Ca2Ir2Al3 [C2/m], neutral Ca vacancy, 28-atom cell; HSE12; mean density of states in a window of roughly ±0.4 eV centred on E$_{F}$: 0.357 states/eV per atom
orthorhombic Ba$_{2}$WO$_{5}$ [Pnma, #62], Ru$_\text{W}$ center, on 1 of 4 sublattice sites; r²SCAN; net spin magnetic moment per cell: 2 μ_B
open-framework Si (Si24), Mo$_\text{Si}$ center (site 3 of 3), on 1 of 36 sublattice sites; DFT-LDA; net spin magnetic moment per cell: 2 μ_B; largest single-site spin moment (m$_{max}$): 1.698 μ_B
tetragonal Hf$_{3}$Nb$_{2}$C$_{3}$N$_{2}$ [I4/mmm, #139], (001) facet, 11.3 Å thick film; HSEsol (remark: doubtful: it includes the strain energy of another functional's geometry); surface energy per unit area: 2.44 J m-2
orthorhombic YSc$_{2}$InN$_{4}$ [Imma, #74], (110) facet, 11.5 Å thick film; r²SCAN; calculated minimum direct band gap: 1.577 eV
cubic TiFeCoGa [F$\bar{4}$3m, #216], (110) facet, 8.1 Å thick film; GGA-PBEsol; magnetic moment: 0.18 Bohr magnetons per atom
cubic ScAgZn$_{2}$ [Fm$\bar{3}$m, #225], (110) facet, 4.5 Å thick film; HSE12s; calculated electronic band gap: 0.00 eV
Hg2Zn3S2Te3 [Imm2], (010) surface, 6.4 Å film; AM05; calculated electronic band gap: 0.64 eV